- SnGa2InS6 in C2/c, #15: r2SCAN meta-GGA electrons per atom (filled shells, Sn 5s) 1.5, band centre from the Fermi level (filled shells, Sn 5s) -6.75 eV, electrons per atom (filled shells, Sn 5p) 1.8, electrons per atom (filled shells, S 3p) 4.6, band centre from the Fermi level (filled shells, S 3p) -3.63 eV